Simulation summary

Calculations on thermally driven ALD of NiAl on (100)-oriented, Al-terminated NiAl with the pulse sequence Ni(MeNC(Me)NMe)2 → AlH(CH3)2 (doses: 10 Pa for 2 s then 100 Pa for 10 s, with 5 s purges, Me-amd: N,N'-dimethylacetamidinate) with a mean-field microkinetic model on RPBE//rev-vdW-DF2 (worse than guessing on published processes) (remark: this model missed its lab check; growth from the precursor alone may be false; the precursor already loosens a ligand as it lands; the model has no sink for the precursor's carbon, so any that stays limits growth; saturation is unsure, as dense layers rebuild the surface; the cycles deposit an excess of the co-reactant's metal, with solid C favoured; the co-reactant alone keeps depositing its own metal; not yet steady) yield a net GPC (Al, 300 °C) of 6200 atoms/nm² and a net GPC (Ni, 300 °C) of 0.082 atoms/nm².